Computed values

Ga₂NAs(11-20) slab (space group P3m1), d_slab = 3.6 Å / PBE (remark: doubtful: it includes the strain energy of another functional's geometry) / surface energy 0.26 J/m2
M'-type YTaO₄(010) slab, d_slab = 16.3 Å / PBE (remark: doubtful: it includes the strain energy of another functional's geometry) / surface energy 0.60 J/m2
RbCuTe(100) slab (space group P4/nmm), d_slab = 11.8 Å / PBEsol (remark: doubtful: it includes the strain energy of another functional's geometry) / surface energy 0.20 J/m2
In₃P₂As(100) slab (space group Imm2), d_slab = 8.4 Å / PBEsol / surface energy 0.62 J/m2
ZrTiN (space group Cmmm), (010) surface, 11.5 Å film / PBE / surface energy 2.41 J/m2
hexagonal close-packed Zr(10-10) slab, d_slab = 13.8 Å / r2SCAN (remark: doubtful: it includes the strain energy of another functional's geometry) / surface energy 1.80 J/m2; vs measured: Zr (α (hcp), P63/mmc): mean surface energy 1.9 J/m²
TiTaSiGe(010) slab (space group Cm), d_slab = 7.1 Å / PBEsol (remark: doubtful: it includes the strain energy of another functional's geometry) / surface energy 1.98 J/m2
h-ZrRuP(10-10) slab, d_slab = 5.6 Å / r2SCAN (remark: doubtful: it includes the strain energy of another functional's geometry) / surface energy 2.37 J/m2
Ga₂AlAsSb₂(11-20) slab (space group P3m1), d_slab = 8.5 Å / PBE (remark: doubtful: it includes the strain energy of another functional's geometry) / surface energy 0.48 J/m2
RuFe2Ni (space group P4/mmm), (110) surface, 8.4 Å film / PBEsol (remark: doubtful: the cells may differ in a second way, such as a distortion that only some of them made, so their differences needn't come from the stated change) / surface energy 2.28 J/m2
Pb₂SSe(100) slab (space group P4/nmm), d_slab = 4.3 Å / r2SCAN / surface energy 0.21 J/m2
Ga₂Al₃As₄Sb(11-20) slab (space group R3m), d_slab = 6.1 Å / r2SCAN (remark: doubtful: it includes the strain energy of another functional's geometry) / surface energy 0.77 J/m2
TaNbSe8 (space group P422), (100) surface, 5.9 Å film / SevenNet-l3i5 (machine-learned potential) / surface energy -0.08 J/m2
orthorhombic NiGe (space group Pnma), (001) surface, 11.5 Å film / PET-OMat-S (machine-learned potential) / surface energy 1.25 J/m2
Pb₅Se₄Te(100) slab (space group C2/m), d_slab = 12.6 Å / PBE (remark: doubtful: it includes the strain energy of another functional's geometry) / surface energy 0.33 J/m2
Sr₂MgH₆(10-10) slab (space group P-3m1), d_slab = 18.7 Å / r2SCAN+D4 (remark: doubtful: it includes the strain energy of another functional's geometry) / surface energy 0.84 J/m2
Ti₂PtNiSi₂(100) slab (space group Pmn2₁), d_slab = 7.4 Å / r2SCAN / surface energy 2.55 J/m2
Mg₃Zn₂O₅(001) slab (space group Immm), d_slab = 22.5 Å / PBE+D3(BJ) (remark: doubtful: it includes the strain energy of another functional's geometry) / surface energy 2.53 J/m2
rutile TiO₂(110) slab (space group P4₂/mnm), d_slab = 16.2 Å / PW91 (remark: doubtful: it includes the strain energy of another functional's geometry) / surface energy 0.55 J/m2; vs measured: TiO2 (rutile, P42/mnm): mean surface energy 2.2 J/m² (surface enthalpy)
Si₃C₂Ge(100) slab (space group I-4m2), d_slab = 9.8 Å / PBE+D3(BJ) (remark: doubtful: it includes the strain energy of another functional's geometry) / surface energy 1.37 J/m2
galena (PbS) (space group Fm-3m), (001) face, d_slab = 14.7 Å / PET-OMat-S (machine-learned potential) / surface energy 0.20 J/m2
In₂O₃(001) slab (space group C2/c), d_slab = 10.6 Å / r2SCAN (remark: doubtful: it includes the strain energy of another functional's geometry) / surface energy 0.96 J/m2
R-Nb₂O₅(100) slab (space group C2/m), d_slab = 19.5 Å / PBE / surface energy 0.60 J/m2
IrPt3 (space group P4/mmm), (110) surface, 7.9 Å film / PET-OMat-S (machine-learned potential) / surface energy 2.05 J/m2